DFT results

[transition-state theory on optB88-vdW//r2SCAN+rVV10 (no better than guessing on published processes)] bare Cu(111) surface versus a methylated amorphous SiO2 surface used to model SiOCH, with 2.8 Si-CH3 and 1.4 OH per nm², initial uptake of (benzene)(1,3-cyclohexadiene)ruthenium with no inhibitor, p_precursor = 10 Pa (remark: r2SCAN+rVV10 missed its lab check on sticking probabilities; first steps on ideal surfaces, not a film's selectivity; one patch of a glass that a learned potential made; the limits are for a further step that takes 1 s or no time; the slab may have a lower form; this approach missed its lab check on selectivity; uptake on Cu(111) may be too high; uptake on SiOCH may be too low): lower bound on the orders of magnitude by which uptake is faster on Cu(111) than on SiOCH at 150 °C = 1.2, lower bound on the orders of magnitude by which uptake is faster on Cu(111) than on SiOCH at 250 °C = 1.3, lower bound on the orders of magnitude by which uptake is faster on Cu(111) than on SiOCH at 350 °C = 1.5, upper limit of log10 of the uptake rate on Cu(111) over that on SiOCH at 150 °C = 4.0, upper limit of log10 of the uptake rate on Cu(111) over that on SiOCH at 250 °C = 6.1, upper limit of log10 of the uptake rate on Cu(111) over that on SiOCH at 350 °C = 7.6
[r2SCAN+rVV10] amorphous Si3N4 with 4.3 NH2 and 4.3 NH per 100 Å² of surface, bis(acetylacetonato)dicarbonylruthenium adsorbed, supercell area of 2.33 nm² (remark: one patch of a glass that a learned potential made; the slab has a lower form): shortest adsorbate–surface O–H distance (O of the adsorbate, H of the surface) = 2.22 angstrom, total Bader charge of the adsorbed molecule = -0.04 e
[r2SCAN+rVV10] Ge(100)-(2×1):H with one H per dimer atom, reaction Ge-H* + SiCl4 → Ge-SiCl3* + HCl, supercell area of 1.28 nm² (remark: not checked against measurements): reaction energy to the adsorbed products, relative to the separated reactants = 0.11 eV, energy of the separated products relative to the separated reactants = 0.29 eV, ΔE_des (gaseous product) = 0.18 eV
[ωB97M-V//r2SCAN+rVV10] amorphous SiO2 with 4.1 OH per nm², reaction O-H* + Y(MeCp)3 → O-Y(MeCp)2* + MeCpH (Y(MeCp)3 = tris(methylcyclopentadienyl)yttrium) at a full inhibitor layer of (dimethylamino)trimethylsilane (bound by SiMe3(NMe2) + H* → SiC3H9* + C2H7N; 2.8 per nm²), less one molecule per cell,, 1.45 nm² cell (remark: not checked against measurements; one patch of a glass that a learned potential made; the slab has a lower form): transition-state energy referenced to the reactants at infinite separation = -0.15 eV, surface reaction barrier starting from the adsorbed state = 0.93 eV, change in transition-state energy due to the inhibitor (inhibited − uninhibited, most favorable site on each) = 0.58 eV, reaction energy to the adsorbed products, relative to the separated reactants = -0.96 eV, energy of the separated products relative to the separated reactants = -0.72 eV
[transition-state theory on r2SCAN+rVV10] clean W(110) surface, reaction Si(OH)(OtBu)3 → Si(OH)(OtBu)2* + OtBu* (Si(OH)(OtBu)3 = tris(tert-butoxy)(hydroxy)silane) at a full inhibitor layer of butanethiol (bound by BuSH → C4H9S* + ½ H2; 6.1 per nm²), A = 1.48 nm², P = 10 Pa (remark: not checked against measurements; a surface atom is drawn up, over an unknown barrier; from a constrained structure, not a true saddle; with estimated vibrations): log10 of the first-order pre-exponential factor for reaction of the adsorbed species in s⁻¹ at 250 °C = 11.5, log10 of the rate constant from the adsorbed state in s⁻¹ at 250 °C = -114.8
[transition-state theory on r2SCAN+rVV10] amorphous HfO2 with 6.7 OH per nm², reaction O-H* + MoO2Cl2 → O-MoO2Cl* + HCl at a full inhibitor layer of bis(dimethylamino)dimethylsilane (bound by SiMe2(NMe2)2 + H* → SiC4H12N* + C2H7N; 1.7 per nm²), 1.19 nm² cell, gas at 10 Pa (remark: not checked against measurements; a structure isn't fully relaxed; from a constrained structure, not a true saddle; one patch of a glass that a learned potential made; with estimated vibrations): log10 of the site-normalised net rate (s⁻¹) at 250 °C, parallel reactions not considered = 4.2, log10 of the site-normalised net rate (s⁻¹) at 400 °C, parallel reactions not considered = 4.1, log10 of the site-normalised net rate (s⁻¹) at 550 °C, parallel reactions not considered = 3.9
[r2SCAN+rVV10] clean Co(0001) surface, reaction CoCp2 → C10H9Co* + H* (by C-H scission; CoCp2 = bis(cyclopentadienyl)cobalt) at a full inhibitor layer of acetic acid (bound by AcOH → C2H3O2* + ½ H2; 6.8 per nm²), less one molecule per cell,, supercell area of 1.47 nm² (remark: not checked against measurements; its electronic state is in doubt; the inhibitors move aside, over an unknown barrier): surface reaction barrier starting from the adsorbed state = 1.24 eV
[ωB97M-V//r2SCAN+rVV10] amorphous Al2O3 surface with an OH density of 7.2 nm⁻², reaction O-H* + InCp → O-In* + CpH (InCp = (cyclopentadienyl)indium) at a full inhibitor layer of aniline (bound by aniline + OH* → C6H6N* + H2O; 4.5 per nm²), less one molecule per cell,, supercell area of 1.11 nm² (remark: not checked against measurements; one patch of a glass that a learned potential made; the slab has a lower form): transition-state energy referenced to the reactants at infinite separation = 0.47 eV, surface reaction barrier starting from the adsorbed state = 0.96 eV, change in transition-state energy due to the inhibitor (inhibited − uninhibited, most favorable site on each) = 0.42 eV, reaction energy to the adsorbed products, relative to the separated reactants = -0.91 eV, energy of the separated products relative to the separated reactants = -0.46 eV
[transition-state theory on optB88-vdW//r2SCAN+rVV10] clean Cu(111) surface, reaction [C8H17O3P]H* + Ru(EtCp)2 → [C8H17O3P]Ru(EtCp)* + EtCpH (Ru(EtCp)2 = bis(ethylcyclopentadienyl)ruthenium) at a full inhibitor layer of octylphosphonic acid (bound by OctPO3H2 → PC8H18O3* + ½ H2; 5.4 per nm²), less one molecule per cell,, A = 1.48 nm², P = 10 Pa (remark: not checked against measurements; from a constrained structure, not a true saddle; the final products' energy is unknown; the reference layer relaxed to a lower form; with estimated vibrations): log10 of the site-normalised net rate (s⁻¹) at 150 °C, parallel reactions not considered = -79.6, log10 of the site-normalised net rate (s⁻¹) at 250 °C, parallel reactions not considered = -64.5, log10 of the site-normalised net rate (s⁻¹) at 350 °C, parallel reactions not considered = -54.2
[r2SCAN+rVV10] Ru(0001), with a quarter layer of O in hcp hollows (2×2), HfCl4 adsorbed on a full inhibitor layer of butanethiol (bound by BuSH → C4H9S* + ½ H2; 5.7 per nm²), less one molecule per cell,, 1.76 nm² cell (remark: the reference layer relaxed to a lower form): shortest Hf–H distance between the molecule and an inhibitor (Hf in the molecule, H in the inhibitor) = 2.84 angstrom, precursor Hf height above the top non-hydrogen atom of the undisturbed layer = 2.4 angstrom, total Bader charge of the adsorbed molecule = 0.00 e
[r2SCAN+rVV10] bare cubic-phase TaN(100) with a distortion, reaction hexyne → C6H9* + H* (by C-H scission, with the H going to the surface's N; hexyne = 3-hexyne), supercell area of 1.54 nm² (remark: a structure isn't fully relaxed; the ideal slab's distortion is peculiar to this cell): d_TS(H–N) of the bond formed in the reaction = 1.29 angstrom, d_TS(C–H) of the bond cleaved in the reaction = 1.52 angstrom, lower limit of the transition-state imaginary frequency = 1376 cm-1
[r2SCAN+rVV10] Si0.5Ge0.5(100)-(2×1) slab with one H adsorbed on each atom of the surface dimers, reaction MoOCl4 → MoCl4* + O*, supercell area of 1.22 nm² (remark: this method missed its lab check on barriers; a higher saddle may lie on the way; an electron probably moves on adsorption; one random arrangement of the alloy; other bonds change too): surface reaction barrier starting from the adsorbed state = 0.90 eV
[transition-state theory on optB88-vdW//r2SCAN+rVV10] pristine W-terminated WC(0001) surface, reaction Hf(NMe2)4 → Hf(NMe2)3* + NMe2* (Hf(NMe2)4 = tetrakis(dimethylamido)hafnium) at a full inhibitor layer of aniline (bound by aniline → C6H6N* + ½ H2; 3.4 per nm²), A = 0.88 nm², P = 10 Pa (remark: not checked against measurements; crowded by its periodic images; from a constrained structure, not a true saddle; the layer has a lower form; with estimated vibrations): log10 of the rate constant from the adsorbed state in s⁻¹ at 250 °C = -56.3
[transition-state theory on ωB97M-V//r2SCAN+rVV10] Si(110), with one H on each top Si atom, reaction Si-H* + Ru(dmbd)(CO)3 → Si-Ru(CO)3(dmbd·H)* (Ru(dmbd)(CO)3 = tricarbonyl(2,3-dimethylbutadiene)ruthenium), 1.25 nm² cell, gas at 10 Pa (remark: r2SCAN+rVV10 missed its lab check on sticking probabilities; with estimated vibrations): log10 of the rate constant from the adsorbed state in s⁻¹ at 250 °C = -1.1
[rev-vdW-DF2//r2SCAN+rVV10] bare TiN(100), reaction MoO2Cl2 → MoO2Cl* + Cl* at a full inhibitor layer of methanethiol (bound by MeSH → CH3S* + ½ H2; 6.2 per nm²), 1.78 nm² cell (remark: not checked against measurements; a product has no bond to the surface, and might desorb; other bonds change too): reaction energy to the adsorbed products, relative to the separated reactants = -0.62 eV
[RPBE//r2SCAN+rVV10] clean NiSi(010) (Pnma setting, b the shortest axis), reaction MoF6 → MoF5* + F*, supercell area of 1.13 nm² (remark: not checked against measurements; the slab has a lower form): reaction energy to the adsorbed products, relative to the separated reactants = -1.20 eV
[transition-state theory on rev-vdW-DF2//r2SCAN+rVV10] clean Ir(111) surface, reaction [C4H9S]* + MoO2Cl2 → Cl* + [C4H9S]MoO2Cl at a full inhibitor layer of butanethiol (bound by BuSH → C4H9S* + ½ H2; 5.7 per nm²), less one molecule per cell,, A = 1.59 nm², P = 10 Pa (remark: not checked against measurements; from a constrained structure, not a true saddle; the adsorbed precursor is ionized, so this holds only at about one per cell; the products lie above the transition state; the separated products may be too high; the top may be a constrained point on the way into the layer; with estimated vibrations): log10 of the site-normalised net rate (s⁻¹) at 250 °C, parallel reactions not considered = -6.5, log10 of the site-normalised net rate (s⁻¹) at 400 °C, parallel reactions not considered = -3.8, log10 of the site-normalised net rate (s⁻¹) at 550 °C, parallel reactions not considered = -2.1
[transition-state theory on rev-vdW-DF2//r2SCAN+rVV10] amorphous WO3, OH coverage 4.1 nm⁻² (native WOx model), reaction C4H10O3P* + H* → BuPO3H2 at a full inhibitor layer of butylphosphonic acid (bound by BuPO3H2 + OH* → PC4H10O3* + H2O; 1.4 per nm²), supercell area of 1.46 nm² (remark: r2SCAN+rVV10 missed its lab check on layers' densities and losses; one patch of a glass that a learned potential made; the reference surface relaxed to a lower form): log10 of the site-normalised net rate (s⁻¹) at 150 °C, parallel reactions not considered = -6.3, log10 of the site-normalised net rate (s⁻¹) at 250 °C, parallel reactions not considered = -1.0, log10 of the site-normalised net rate (s⁻¹) at 350 °C, parallel reactions not considered = 2.5, log10 of the site-normalised net rate (s⁻¹) at 450 °C, parallel reactions not considered = 5.0
[ωB97M-V//r2SCAN+rVV10] O-Ru(C5H5)(CO)2*-bearing amorphous TiO2 (4.1 OH per nm²) from O-H* + Ru(C5H5)(C2H5)(CO)2 → O-Ru(C5H5)(CO)2* + C2H6, reaction Ru(C5H5)(CO)2* + H2 → RuH(CO)2* + CpH, supercell area of 1.46 nm² (remark: not checked against measurements; one patch of a glass that a learned potential made): surface reaction barrier starting from the adsorbed state = 2.86 eV, transition-state energy referenced to the reactants at infinite separation = 2.75 eV, reaction energy to the adsorbed products, relative to the separated reactants = 0.62 eV, energy of the separated products relative to the separated reactants = 2.60 eV, ΔE_des (gaseous product) = 1.99 eV
[r2SCAN+rVV10] Mo(110), with half a layer of O in threefold hollows (2×1), reaction Hf(NMe2)4 → C8H23HfN4* + H* (by C-H scission, on the surface's metal atoms; Hf(NMe2)4 = tetrakis(dimethylamido)hafnium) at a full inhibitor layer of (dimethylamino)trimethylsilane (bound by SiMe3(NMe2) → SiC3H9* + C2H6N*; 1.1 per nm²), 1.82 nm² cell (remark: not checked against measurements; no path to this product was searched; the inhibitors move aside, over an unknown barrier): reaction energy to the adsorbed products, relative to the separated reactants = -1.90 eV
[transition-state theory on rev-vdW-DF2//r2SCAN+rVV10] (0001) facet of hexagonal La2O3 bearing 10.0 hydroxyl (OH) groups per square nanometer, (cyclopentadienyl)tris(dimethylamido)hafnium adsorbed, A = 1.20 nm², P = 10 Pa (remark: not checked against measurements; includes a rearrangement of the surface; the slab has a lower form; the surface has many forms, and lower ones may exist): lg θ_eq for molecular adsorption at 250 °C, with no reactions considered = -9.9
[transition-state theory on rev-vdW-DF2//r2SCAN+rVV10] OH-passivated 4H-SiC(0001) (one Si–OH bond per topmost Si), reaction O-H* + Hf(MeCp)2Me(OMe) → O-Hf(MeCp)2Me* + MeOH (Hf(MeCp)2Me(OMe) = methoxo(methyl)bis(methylcyclopentadienyl)hafnium), A = 0.98 nm², P = 10 Pa (remark: this method missed its lab check on sticking probabilities; on the hexagonally stacked one of this polytype's two terraces; with estimated vibrations): log10 of the site-normalised net rate (s⁻¹) at 150 °C, parallel reactions not considered = -17.2, log10 of the site-normalised net rate (s⁻¹) at 250 °C, parallel reactions not considered = -14.8, log10 of the site-normalised net rate (s⁻¹) at 350 °C, parallel reactions not considered = -13.1, log10 of the site-normalised net rate (s⁻¹) at 450 °C, parallel reactions not considered = -11.9
[transition-state theory on HSE06-D3(BJ)//r2SCAN+rVV10] amorphous MoO3 with 4.1 OH per nm² (a model of molybdenum's native oxide), carrying the product of MoOCl4 → MoOCl3* + Cl*, H2 adsorbed, supercell area of 1.46 nm² (remark: not checked against measurements; one patch of a glass that a learned potential made; the precursor's own reaction is doubtful): lg(k_des/s⁻¹), molecular desorption, T = 150 °C = 11.9, lg(k_des/s⁻¹), molecular desorption, T = 250 °C = 11.8, lg(k_des/s⁻¹), molecular desorption, T = 350 °C = 11.7, lg(k_des/s⁻¹), molecular desorption, T = 450 °C = 11.6
[rev-vdW-DF2//r2SCAN+rVV10] bare (001) face of TiSi2 in the C54 structure (Strukturbericht notation), tris(acetylacetonato)ruthenium adsorbed, supercell area of 1.57 nm² (remark: not checked against measurements; crowded by its periodic images; the adsorbed molecule has a nearly broken bond; the slab has a lower form): adsorption energy of the intact molecule, negative when bound = -6.41 eV
[transition-state theory on rev-vdW-DF2//r2SCAN+rVV10] native oxide of Co metal (wurtzite CoO(0001) model, 5.7 bridging OH groups per nm²), reaction C4H12NOSi* + H* → C4H13NOSi at a full inhibitor layer of bis(dimethylamino)dimethylsilane (bound by SiMe2(NMe2)2 + H* → SiC4H12N* + C2H7N; 2.8 per nm²), supercell area of 1.40 nm² (remark: r2SCAN+rVV10 missed its lab check on layers' densities and losses; the saddle may be that of another motion; this method nearly closes the oxide's gap): log10 of the site-normalised net rate (s⁻¹) at 150 °C, parallel reactions not considered = -1.2, log10 of the site-normalised net rate (s⁻¹) at 250 °C, parallel reactions not considered = 1.7, log10 of the site-normalised net rate (s⁻¹) at 350 °C, parallel reactions not considered = 3.7, log10 of the site-normalised net rate (s⁻¹) at 450 °C, parallel reactions not considered = 5.1
[rev-vdW-DF2//r2SCAN+rVV10] hydroxylated monoclinic ZrO2(-111), with 4.5 bridging OH per nm², reaction MoO2(acac)2 → MoO2(acac)* + acac* (MoO2(acac)2 = bis(acetylacetonato)dioxomolybdenum), 1.33 nm² cell (remark: r2SCAN+rVV10 missed its lab check on barriers; a lower path may exist; the saddle may be that of another motion): transition-state energy referenced to the reactants at infinite separation = -0.86 eV
[rev-vdW-DF2//r2SCAN+rVV10] clean Rh(111) surface, reaction [C6H5N]H* + Hf(NMe2)4 → [C6H5N]Hf(NMe2)3* + HNMe2 (Hf(NMe2)4 = tetrakis(dimethylamido)hafnium) at a full inhibitor layer of aniline (bound by aniline → C6H6N* + ½ H2; 3.0 per nm²), supercell area of 0.99 nm² (remark: not checked against measurements; its electronic state is in doubt; r2SCAN+rVV10's magnetism here may be an artefact): transition-state energy referenced to the reactants at infinite separation = -0.20 eV, surface reaction barrier starting from the adsorbed state = 0.75 eV, reaction energy to the adsorbed products, relative to the separated reactants = -0.88 eV, energy of the separated products relative to the separated reactants = -0.28 eV